Calculated properties

r2SCAN+rVV10 gives the etch step (*O)SnF3 + HCl(g) → *OH + SnClF3(g) (HCl breaking the last Sn-O back bond; once the site has reacted with 2 HF; Sn in place of the reacting Si atom; the site also has a dative bond to *OH) on (101) surface of α-cristobalite SiO2 with a single-silanol density of 4.9 nm⁻² (in-plane cell area of 1.63 nm²) (remark: the saddle covers only part of the step) a ΔZPE‡ (relative to the adsorbed state) of -0.04 eV and a vibrational zero-point correction to the saddle-point energy relative to the infinitely separated reactants of 0.01 eV.

r2SCAN+rVV10 gives the reaction Cl* + H* → HCl(g) (recombinative desorption) at two neighbouring rebonded atoms at a step's foot (Ge-Cl and Ge-H) on Si(001)-(2×1) with SB steps having rebonded edges and Cl passivation away from the reaction site (surface supercell of 4.73 nm²) (remark: the saddle may be that of another motion) a ZPE correction to the barrier of -0.03 eV.